First-principles data

formula & space group & theory & ρλ product along the least favorable axis [×10⁻¹⁶ Ω m²] \\
\hline
YPt$_3$Zn$_2$ intermetallic & P6$_3$/mmc, hexagonal & r2SCAN & 21.0 \\